Simulation summary

Crystal; Theory; Remark; Result
film of CuPd (110) on LaAlO₃ (101̄0); r²SCAN+rVV10 with HSE06 band edges; -; Schottky barrier height for electrons 2.16 eV
LaC2 on c-BN(001); r²SCAN with HSE06 band edges; this method failed its lab check; "Schottky barrier height for electrons 3.51 eV; Schottky barrier height for holes 2.27 eV"